Formula & Symmetry & Method & Result \\
\hline
radium uranium zirconium oxide (Ra2UZrO6) & Fm-3m & r2SCAN+U & computed lowest direct bandgap 1.59 eV \\
YNiSn intermetallic & Pnma & DFT (r2SCAN) & bulk modulus 97 GPa \\
chromium vanadium fluoride (Cr2VF6) & P42/mnm & r2SCAN+U+rVV10 & E_form -2.73 eV per atom \\
LaAuPb intermetallic & P63/mmc & hybrid DFT (HSE06) & computed band-gap energy 0.00 eV \\
ZrW2 & Fd-3m & DFT (r2SCAN) & bulk modulus 222 GPa \\
SbAsCl5F3 & P-1 & r2SCAN+D4 & atomic volume 24.4 Å3/atom \\
vanadium iridium platinum boride (V4IrPtB4) & Pmmm & DFT (r2SCAN) & magnetic moment per atom 0.01 Bohr magnetons per atom \\
manganese cobalt germanide (Mn2CoGe2) & Pmma & DFT (r2SCAN) & FM stabilisation energy against the most favourable competing order 48 meV per magnetic atom \\